Computed values

Crystal & Space group & Functional & Result \\
\hline
rocksalt CsH & Fm$\bar{3}$m & WC & Voigt–Reuss–Hill shear modulus 8.29 GPa; Hill Young's modulus E$_H$ 19.71 GPa; elastic stiffness coefficient c$_{11}$ 26.84 GPa; elastic stiffness coefficient c$_{12}$ 2.40 GPa; elastic stiffness coefficient c$_{44}$ 6.36 GPa \\
Ba$_2$PbS$_3$ & P$\bar{3}$m1 & PBEsol & Voigt–Reuss–Hill shear modulus 26.32 GPa; Hill Young's modulus E$_H$ 67.32 GPa; elastic stiffness coefficient c$_{11}$ 83.52 GPa; elastic stiffness coefficient c$_{12}$ 28.36 GPa; elastic stiffness coefficient c$_{13}$ 39.86 GPa \\
IrFe5 & C2/m & PET-OMat-S (machine-learned potential) & Voigt–Reuss–Hill shear modulus 71.45 GPa; Hill Young's modulus E$_H$ 178.7 GPa; Hill-averaged Poisson ratio 0.251; isotropic aggregate V$_P$ 4.395 km/s; transverse wave speed c$_T$ in a polycrystalline solid 2.536 km/s; Debye characteristic temperature from elastic data 368.8 K \\
V3Fe & Pm-3n & PET-OMat-S (machine-learned potential) & Voigt–Reuss–Hill shear modulus 89.61 GPa; Hill Young's modulus E$_H$ 236.3 GPa; elastic stiffness coefficient c$_{11}$ 389.2 GPa; elastic stiffness coefficient c$_{12}$ 130.6 GPa; elastic stiffness coefficient c$_{44}$ 69.84 GPa; Hill-averaged Poisson ratio 0.318 \\
BaGeV$_2$O$_8$ & P$\bar{3}$m1 & PBEsol & Voigt–Reuss–Hill shear modulus 35.57 GPa; Hill Young's modulus E$_H$ 92.86 GPa; elastic stiffness coefficient c$_{11}$ 163.2 GPa; elastic stiffness coefficient c$_{12}$ 81.38 GPa; elastic stiffness coefficient c$_{13}$ 40.68 GPa \\
TaVSi3C5 & P3m1 & PET-OMat-S (machine-learned potential) & Voigt–Reuss–Hill shear modulus 67.76 GPa; Hill Young's modulus E$_H$ 182.3 GPa; elastic stiffness coefficient c$_{11}$ 352.0 GPa; elastic stiffness coefficient c$_{12}$ 95.86 GPa; elastic stiffness coefficient c$_{13}$ 124.6 GPa; elastic stiffness coefficient c$_{33}$ 376.4 GPa \\
Ca$_3$V$_2$O$_6$ & R$\bar{3}$c & MACE-MPA-0 (machine-learned potential) & Voigt–Reuss–Hill shear modulus 45.67 GPa; Hill Young's modulus E$_H$ 120.2 GPa; elastic stiffness coefficient c$_{11}$ 182.1 GPa; elastic stiffness coefficient c$_{12}$ 88.24 GPa; elastic stiffness coefficient c$_{13}$ 48.88 GPa; elastic stiffness coefficient c$_{33}$ 243.3 GPa \\
lithium aluminum diselenide & I$\bar{4}$2d & MACE-MPA-0 (machine-learned potential) & Voigt–Reuss–Hill shear modulus 18.28 GPa; Hill Young's modulus E$_H$ 46.64 GPa; elastic stiffness coefficient c$_{11}$ 48.60 GPa; elastic stiffness coefficient c$_{12}$ 20.72 GPa; elastic stiffness coefficient c$_{13}$ 31.38 GPa; elastic stiffness coefficient c$_{33}$ 51.89 GPa \\
Zn6Te5S & I222 & MACE-MPA-0 (machine-learned potential) & Voigt–Reuss–Hill shear modulus 24.97 GPa; Hill Young's modulus E$_H$ 64.83 GPa; Hill-averaged Poisson ratio 0.298; isotropic aggregate V$_P$ 3.850 km/s; transverse wave speed c$_T$ in a polycrystalline solid 2.065 km/s; Debye characteristic temperature from elastic data 234.5 K \\
Mg$_2$Cd$_2$S$_3$Se & Cmm2 & MACE-MPA-0 (machine-learned potential) & Voigt–Reuss–Hill shear modulus 15.37 GPa; Hill Young's modulus E$_H$ 41.80 GPa; Hill-averaged Poisson ratio 0.360; isotropic aggregate V$_P$ 4.399 km/s; transverse wave speed c$_T$ in a polycrystalline solid 2.058 km/s; Debye characteristic temperature from elastic data 233.9 K \\
Mg$_2$ZnS$_2$Se & Cmc2$_1$ & MACE-MPA-0 (machine-learned potential) & Voigt–Reuss–Hill shear modulus 20.14 GPa; Hill Young's modulus E$_H$ 53.73 GPa; Hill-averaged Poisson ratio 0.334; isotropic aggregate V$_P$ 5.160 km/s; transverse wave speed c$_T$ in a polycrystalline solid 2.578 km/s; Debye characteristic temperature from elastic data 300.7 K \\
Zr$_4$TlCdC$_2$ & P$\bar{6}$m2 & PET-MAD-S 1.6 (machine-learned potential) & Voigt–Reuss–Hill shear modulus 53.50 GPa; Hill Young's modulus E$_H$ 136.2 GPa; elastic stiffness coefficient c$_{11}$ 212.8 GPa; elastic stiffness coefficient c$_{12}$ 51.51 GPa; elastic stiffness coefficient c$_{13}$ 51.40 GPa; elastic stiffness coefficient c$_{33}$ 170.7 GPa \\